PET-MAD-S 1.6 (machine-learned potential) predicts that Hf6SnBi2 (space group P-62c, No. 190) (remark: doubtful: a label or description may not fit the structure that was computed) has an energy measured from that of the P-62m ordering with an unlike-pair fraction of 50% of 26.39 meV per atom.
GGA-PBEsol predicts that Hf6GeAs2 (space group P3, No. 143) has an energy measured from that of the P-62m ordering with an unlike-pair fraction of 50% of 0.082 meV per atom.